First-principles data

Within SCAN+rVV10, tetragonal Ir$_{2}$Ni$_{2}$Cu$_{2}$AlGa$_{5}$ (space group I4mm) (external pressure of 16 GPa) is found to have a density of states within about 0.4 eV of the Fermi energy of 0.234 states/eV per atom.